Calculated properties

At the rMS-RPBEl level, Ge5Si10C (space group P3m1) (+1% (0001) biaxial strain) shows a density of states within about 0.4 eV of the Fermi level of 0.054 states/eV per atom.

At the MGGAC level, Ti7W5 (space group Cmmm) (+3% (001) biaxial strain) shows a density of states within about 0.4 eV of the Fermi level of 1.328 states/eV per atom.